Simulation summary

| Crystal | Case | Method | Remark | Electron affinity from the bulk CBM, averaged over both surfaces [eV] |
|---|---|---|---|---|
| freestanding Hf$_{0.5}$Zr$_{0.5}$O$_{2}$ membrane with (010) faces and 6 cation layers, derived from the monoclinic P21/c polymorph | Hf and Zr in alternate planes, at +3% biaxial strain, bare | one-shot HSE06 on r2SCAN+rVV10 orbitals and geometries | not checked against measurements; the k-mesh can miss a band edge | 3.33 |